compound & symmetry & case & method & remark & top zone-centre optical mode [1/cm] \\
\hline
HgRu$_{3}$C & #221 & on the lattice of Fe3HgC & DFT-PBE & without LO-TO splitting & 630 \\